* CaRh2Al3 (#63): DFT-r2SCAN bare conduction-electron plasma energy Ep 3.73 eV, minimum unscreened ħω_p over polarizations 3.18 eV, lowest plasmon frequency 15.50 eV, LSPR quality factor −ε′/ε″ (λ = 633 nm) 0.43, αs (opaque sample) 40 %, VLT (10 nm film) 41 %
* Nb5Ir4Zn (#123): DFT-r2SCAN bare conduction-electron plasma energy Ep 6.22 eV, minimum unscreened ħω_p over polarizations 4.55 eV, lowest plasmon frequency 13.67 eV, αs (opaque sample) 38 %, VLT (10 nm film) 14 %, hyperbolic spectral bandwidth Δ(ħω) 0.00 eV
* antiperovskite La3InN (#221): r2SCAN+rVV10 bare conduction-electron plasma energy Ep 3.18 eV, lowest plasmon frequency 10.99 eV, LSPR quality factor −ε′/ε″ (λ = 633 nm) 0.26, αs (opaque sample) 47 %, VLT (10 nm film) 32 %, average interband ε₂ between 800 and 2500 nm 21
* Au2ZnGa (P4/mmm): DFT-r2SCAN bare conduction-electron plasma energy Ep 7.97 eV, minimum unscreened ħω_p over polarizations 7.34 eV, lowest plasmon frequency 11.04 eV, LSPR quality factor −ε′/ε″ (λ = 633 nm) 1.3, αs (opaque sample) 20 %, VLT (10 nm film) 21 %
* Zr2MoNi (P4/mmm): DFT-r2SCAN bare conduction-electron plasma energy Ep 4.52 eV, minimum unscreened ħω_p over polarizations 4.36 eV, lowest plasmon frequency 11.75 eV, LSPR quality factor −ε′/ε″ (λ = 633 nm) 0.10, αs (opaque sample) 38 %, VLT (10 nm film) 21 %
* Zr2NiAl8 (#123): DFT-r2SCAN bare conduction-electron plasma energy Ep 4.47 eV, minimum unscreened ħω_p over polarizations 3.41 eV, lowest plasmon frequency 16.53 eV, αs (opaque sample) 41 %, VLT (10 nm film) 24 %, hyperbolic spectral bandwidth Δ(ħω) 0.00 eV
* NdRh4B4 (P42/nmc): DFT-r2SCAN bare conduction-electron plasma energy Ep 3.59 eV, minimum unscreened ħω_p over polarizations 2.70 eV, αs (opaque sample) 43 %, VLT (10 nm film) 24 %, average interband ε₂ between 800 and 2500 nm 34
* Mn2VGe (#225): DFT-r2SCAN bare conduction-electron plasma energy Ep 2.78 eV, lowest plasmon frequency 17.75 eV, αs (opaque sample) 48 %, VLT (10 nm film) 19 %, average interband ε₂ between 800 and 2500 nm 18